## Mg2ZnCd5O8 in Cm
AM05 results
remark: doubtful: it includes the strain energy of another functional's geometry
enthalpy of mixing ΔH<sub>mix</sub> from the Cmc21 end members MgZn<sub>3</sub>O<sub>4</sub> and MgCd<sub>3</sub>O<sub>4</sub>: 5.333 meV atom⁻¹